First-principles data

Fe2TaIn in Fm-3m was studied in DFT-r2SCAN, where its formation energy equals 0.04 eV/atom.

Within DFT-r2SCAN, TaMnSi in Pnma is found to have a density of 10.53 g/cm³, a cohesive energy of 5.87 eV/atom and a states at Fermi level of 0.249 per eV per atom.

Mn2Fe6O11 in C2/m was studied in DFT-r2SCAN, where its formation energy equals -1.70 eV/atom.

Within DFT-PBE, W7Co6 in R-3m is found to have a shear modulus of 118 GPa and a Young's modulus of 313 GPa.

Within DFT-PBE, LaCoIrSi2 in I-4m2 is found to have a net magnetic moment of 0.00 μB/atom.

GdBrCl in P6_3mc was studied in r²SCAN+rVV10, where its volume equals 27.9 Å³/atom.

NpON in P4/nmm was studied in DFT-r2SCAN, where its density equals 11.76 g/cm³, its energy above competing phases equals 110 meV/atom, its cohesive energy equals 6.38 eV/atom and its states at Fermi level equals 0.47 per eV per atom.

OsSbO4 in C2/c was studied in DFT-r2SCAN, where its net magnetic moment equals 0.00 μB/atom.

Within r²SCAN+U+rVV10, MnSnBr4 in P2_12_12 is found to have a largest atomic moment of 4.54 μB, a magnetisation of 0.00 T and a lead of parallel spins over the best other order of -14 meV per magnetic atom.

Within DFT-r2SCAN, CaZnIn in P-62m is found to have a formation energy of -0.42 eV/atom.

Ba2MnTcO6 in Fm-3m was studied in r²SCAN+U, where its net magnetic moment equals 0.40 μB/atom.

Within DFT-PBE, SrFeH8 in P2_1/m is found to have a calculated band gap of 1.92 eV.